First-principles data

r²SCAN+rVV10 gives AlBiSCl4 (space group I-4) a ⟨V_Bader⟩(Bi) of 22.5 Å³, a ⟨V_Bader⟩(Al) of 4.5 Å³, a ⟨V_Bader⟩(S) of 29.1 Å³ and a ⟨V_Bader⟩(Cl) of 32.5 Å³.